First-principles data

CuPt-ordered GaAlAs2 (R3m), (11-20) surface, 4.1 Å film / HSE06 / electron affinity 3.43 eV
CaAlAs(11$\bar{2}$0) slab (No. 156), slab thickness = 9.9 Å / PBEsol / electron affinity 3.40 eV
B3 AlP(110) slab, slab thickness = 9.7 Å / HSE03 / electron affinity 4.50 eV
Ga3AlN4 (P3m1), (11-20) surface, 6.4 Å film / HSE06@PBE / electron affinity 3.59 eV
SnSSe (No. 156), 2D sheet, 2-layer stack / HSE06@PBE / electron affinity 5.30 eV
Sn$_{2}$SiGe$_{3}$(010) slab (No. 8), slab thickness 8.5 Å, H-passivated / HSE06 / electron affinity 3.37 eV
matlockite-type PbFBr(100) slab, slab thickness = 8.3 Å / HSE06@PBE / electron affinity 2.83 eV
ZnSiCS (R3m), (11-20) surface, 9.9 Å film / PBE+D3(BJ) / electron affinity 3.85 eV
wurtzite ZnO (P63mc), (10-10) surface, 5.6 Å film / PBEsol / electron affinity 4.56 eV [experimental value: electron affinity 4.6 eV (single crystal, (10-10) face, sputtered and annealed, extrapolated to time zero after annealing, ARUPS)]
Sb$_{2}$SeTe$_{2}$ (No. 160), 2D sheet, 2-layer stack / HSE06@PBE (remark: doubtful) / electron affinity 3.90 eV
In2AlPAs2 (Cm), (010) surface, 4.1 Å film / HSE06 / electron affinity 3.37 eV
Hg$_{2}$AsI(11$\bar{2}$0) slab (No. 160), slab thickness = 6.7 Å / PBE / electron affinity 3.76 eV
ordered AlP$_{0.75}$As$_{0.25}$(11$\bar{2}$0) slab (No. 160), slab thickness = 3.9 Å / PBE+D3 / electron affinity 3.92 eV
matlockite-type SrFBr(100) slab, slab thickness = 6.3 Å / revPBE / electron affinity 1.51 eV
theta-Al$_{2}$O$_{3}$(100) slab, slab thickness = 22.9 Å / PBE / electron affinity 2.54 eV [experimental value: Al2O3 (amorphous): electron affinity 3 eV]
Si(110) slab, slab thickness 15.5 Å, H-passivated / HSE06@PBE / electron affinity 3.48 eV
ScGeSbTe4 (R3m), sheet, 1 layer / rev-vdW-DF2 (remark: doubtful) / electron affinity 4.62 eV
ordered SnS$_{1.4}$Se$_{0.6}$, 2D sheet / HSE03 (remark: doubtful) / electron affinity 5.08 eV
ordered Na$_{2}$Zn$_{0.5}$Cd$_{0.5}$S$_{2}$(001) slab (No. 23), slab thickness = 5.4 Å / PBEsol / electron affinity 2.61 eV
α-cristobalite GeO$_{2}$(001) slab (No. 92), slab thickness = 5.4 Å / PBEsol / electron affinity 6.02 eV
PtPBr (No. 156), 2D sheet, 2-layer stack / rSCAN (remark: doubtful) / electron affinity 4.55 eV
InAlO$_{3}$(10$\bar{1}$0) slab (No. 194), slab thickness = 5.6 Å / HSE06@PBE / electron affinity 4.11 eV
KCaCO$_{3}$F(11$\bar{2}$0) slab (No. 187), slab thickness = 7.7 Å / PBE / electron affinity 1.89 eV
alpha-LiGaO$_{2}$(11$\bar{2}$0) slab, slab thickness = 8.7 Å / optB88-vdW / electron affinity 3.53 eV
ordered In$_{0.6}$Ga$_{0.2}$Al$_{0.2}$Sb(11$\bar{2}$0) slab (No. 160), slab thickness = 4.5 Å / r2SCAN / electron affinity 3.71 eV
Bi$_{3}$SbTeSe$_{5}$, 2D sheet / PBE / electron affinity 4.90 eV
ordered SnS$_{0.5}$Se$_{0.5}$ (No. 38), 2D sheet, 3-layer stack / LDA (remark: doubtful) / electron affinity 3.96 eV
PbSnSe$_{2}$(11$\bar{2}$0) slab (No. 166), slab thickness = 8.5 Å / r2SCAN / electron affinity 3.64 eV
In4GaAlN6 (Cm), (010) surface, 15.3 Å film / PBEsol / electron affinity 4.60 eV
SnS(110) slab (No. 62), slab thickness = 7.5 Å / HSE06@PBE / electron affinity 3.94 eV [experimental value: SnS (Pnma): electron affinity 3.65 eV (single crystal, 300 K, XPS and IPES)]
ordered WS$_{1.5}$Se$_{0.5}$ (No. 6), 2D sheet, 3-layer stack / vdW-DF-cx (remark: doubtful) / electron affinity 4.33 eV
Ti2Cl3Br3, sheet / PBE (remark: doubtful) / electron affinity 5.13 eV